DFT results

Within HSE06@PBE, PbSnSTe [R3m] is found to have a calculated minimum vertical band gap of 0.569 eV.
Within r²SCAN, the V_Se^{0} defect in Zn2Hg2S3Se [Pmm2] (relative to the pure elements, supercell of 32 atoms) (remark: doubtful: it includes the strain energy of another functional's geometry) is found to have an energy of formation of 1.9 eV.